DFT results

- LaScO3 (001) [Pnma] on PbS (110) [Fm-3m]: r2SCAN+rVV10 with HSE06 band edges ΔEv (film relative to the substrate) -2.26 eV, ΔEc (film relative to the substrate) 3.14 eV
- Fm-3m Pd(100) on R-3c Al6Ge5(11-20): r2SCAN+rVV10 with HSE06 band edges (remark: this method failed a lab check: a barrier's change between two metals on one substrate) Ec − EF at the interface 0.870 eV, EF − Ev at the interface -0.0626 eV
- NdZn (100) [Pm-3m]/MgO (100) [Fm-3m] junction: r2SCAN+rVV10 (remark: this method failed a lab check: work of separation) work of separation 0.746 J/m²
- AuSn4 (010) [Ccce]/TiAl (110) [P4/mmm] junction: r2SCAN+rVV10 work of separation 1.94 J/m², shortest nearest-neighbor distance across the interface 2.67 Å, work function of the film minus that of the substrate -0.0403 eV
- HfO2 (111) [Fm-3m]/ZnO (0001)B [P63mc] junction, fit 3: r2SCAN+rVV10 work of separation 2.68 J/m², shortest nearest-neighbor distance across the interface 2.01 Å
- junction between ZnO and Mg0.125Cd0.1875Zn0.6875O, (0001) orientation, at the in-plane lattice constant of ZnO: HSE06+SOC (remark: this method failed a lab check: barrier for holes) ΔEv (first layer relative to the second layer) 0.0681 eV
- orthorhombic yttrium nickel boride (Y2Ni3B6) [Cmmm]: DFT-r2SCAN volume per atom 10.5 Å3/atom
- ZrO2–La interface: r2SCAN with HSE06 band edges (remark: a learned potential made the glass; doubtful) EF − Ev at the interface 4.34 eV